Calculated properties

one oxygen atom incorporated on the ruthenium sublattice of RuAl at 2.1 Å below the Al/Ru-terminated (110) face, O relaxes off the site by RPBE on rescaled rev-vdW-DF2 geometries (remark: the same calculation in rev-vdW-DF2 missed its lab check on pure metals) → substitution energy (O taken from gaseous H2O minus H2, Ru returned to solid Ru) 2.06 eV, segregation energy (from the like site 4.2 Å deep, negative if this site is favored) -0.79 eV